r2SCAN+rVV10 predicts that Sc7Ni2Te2 in Imm2 has a compression modulus of 80 GPa.

r2SCAN gives InWO4 in Cmmm (remark: the magnetic order is undecided) a largest site-resolved magnetic moment of 0.43 Bohr magnetons, a J_s of 0.16 T and a min(E_non-FM) − E_FM of 0.0 meV per magnetic atom.

r2SCAN predicts that Sc2AlSi in Amm2 has a V/N of 19.6 Å³ per atom.

r2SCAN gives ordered Hf0.5Ti0.5N in P4/mmm a formation enthalpy of -1.91 eV atom⁻¹.